{"formula": "amorphous In-Ga-Zn oxide (In:Ga:Zn = 1:3:2)", "case": "Ga atom (bonded to 4 O at 1.81 to 1.87 Å) (the lower in coupling of 2 such), defect-free, quenched sample 4", "xc": "HSE06 on r2SCAN geometries", "remark": "such values missed their lab check; a learned potential made the glass", "C_Q(⁷¹Ga) [MHz]": -11.5}
{"formula": "amorphous In-Ga oxide (In:Ga = 1:1)", "case": "Ga atom (bonded to 4 O at 1.79 to 1.83 Å), defect-free, quenched sample 2", "xc": "r2SCAN with semicore states", "remark": "such values missed their lab check; a learned potential made the glass", "C_Q(⁷¹Ga) [MHz]": 12.9}
{"formula": "a-InGaZnO4 obtained at a quenching rate of 3 K ps⁻¹", "case": "Ga atom (bonded to 5 O; to 4 O without the defect; 3.71 Å from the defect) at an O vacancy holding two H (charge 0; as two H on metals; the missing O was bonded to 2 In and 1 Zn; nearest metals In at 2.0 Å, In at 2.1 Å, Zn at 2.2 Å, Ga at 2.9 Å and Zn at 3.3 Å)", "xc": "HSE06 on r2SCAN geometries", "remark": "such values missed their lab check; a learned potential made the glass", "C_Q(⁷¹Ga) [MHz]": -17.9}
{"formula": "amorphous form of Ga2O3", "case": "Ga atom (with a share of the trapped electrons; neighbours O at 1.83, 1.89 and 1.97 Å; nearest metal Ga at 2.45 Å; 1.73 Å from the defect) at an O vacancy (charge 0; the missing O was bonded to 3 Ga; nearest metals Ga at 1.3 Å, Ga at 1.7 Å, Ga at 3.0 Å, Ga at 3.2 Å and Ga at 3.3 Å)", "xc": "r2SCAN", "remark": "such values missed their lab check; a learned potential made the glass; includes a lasting rearrangement of the glass", "C_Q(⁷¹Ga) [MHz]": -33.5, "asymmetry η_Q of the quadrupole coupling tensor": 0.24}
{"formula": "amorphous In-Ga-Zn-O (In:Ga:Zn = 4:2:3)", "case": "Ga atom (bonded to 4 O at 1.85 to 1.92 Å) (the lower in coupling of 2 such), sample 2, generated by quenching, no defect introduced", "xc": "r2SCAN with semicore states", "remark": "such values missed their lab check; a learned potential made the glass", "C_Q(⁷¹Ga) [MHz]": -23.2}
{"formula": "amorphous In-Ga-Zn oxide (In:Ga:Zn = 2:1:1)", "case": "Ga atom (bonded to 5 O; 3.97 Å from the defect) at an O vacancy holding one H (charge -1; as H on metal; the missing O was bonded to 3 In and 1 Zn; nearest metals Ga at 1.6 Å, In at 1.7 Å, In at 2.4 Å, Zn at 3.0 Å and In at 3.6 Å)", "xc": "HSE06 on r2SCAN geometries", "remark": "such values missed their lab check; a learned potential made the glass; metals trap two of the electrons, and in HSE06 such forms are almost never as stable as charge +1; the sign means little, as η is near 1", "C_Q(⁷¹Ga) [MHz]": 9.7}
{"formula": "amorphous In-Ga oxide (In:Ga = 1:2)", "case": "Ga atom (bonded to 4 O; 3.94 Å from the defect) at an O vacancy holding two H (charge +2; as one H on metal and a hydroxyl; the missing O was bonded to 4 Ga; nearest metals Ga at 1.8 Å, Ga at 2.0 Å, Ga at 2.2 Å, Ga at 2.2 Å and Ga at 3.3 Å)", "xc": "HSE06 on r2SCAN geometries", "remark": "such values missed their lab check; a learned potential made the glass", "C_Q(⁷¹Ga) [MHz]": -16.4}